DFT results

## MnHg2S3 [#119], +0.5% (100) biaxial strain
DFT-PBE results
net magnetic moment: 0.00 μB per atom

## HfNbV2O8 [#12], FM
DFT-PBEsol results
net magnetic moment: 0.25 μB per atom

## Fe2Ni [C2/m], +1% biaxial strain in the (001) plane, other dimensions held
DFT-PBEsol results
net magnetic moment: 1.83 μB per atom

## Eu2HgCd [#225]
DFT-PBE results
net magnetic moment: 3.53 μB per atom

## Ta3Fe8Al [#156]
DFT-PBE results
net magnetic moment: 0.00 μB per atom

## Ca3MnO4 [C2/m]
DFT-r2SCAN results
net magnetic moment: 0.62 μB per atom

## CsLi2FeO3 [#59]
DFT-r2SCAN results
net magnetic moment: 0.00 μB per atom

## Co5Cu [#164], -1.6% (0001) biaxial strain
WC results
net magnetic moment: 1.34 μB per atom

## VMoSSeTe2 [P3m1], at 1.5 GPa
PBE+D3(BJ) results
net magnetic moment: 0.13 μB per atom

## PtCo3Si4 [#38]
DFT-PBEsol results
net magnetic moment: 0.17 μB per atom

## L12 Ni3Ge, same cell size and shape as Ni3Mn
PBE+D2 results
net magnetic moment: 0.00 μB per atom

## MnZnS2 [Cm], +0.75% biaxial strain in the (010) plane
PW91 results
net magnetic moment: 0.00 μB per atom